DFT results

LAK predicts that Al on Hf's site in a stack of amorphous HfO2 between TiN(001) electrodes with 5.2 more O per nm² (5.6 Å from the electrode's outer plane at interface 1, in the amorphous HfO2, at a site bonded to 7 O, 8.6×10¹³ per cm²) (remark: one site in one model; includes a wider rearrangement of the stack; not checked against measurements) has a formation energy with EF pinned to the electrode's Fermi level, against fcc Al and hcp Hf of 2.21 eV.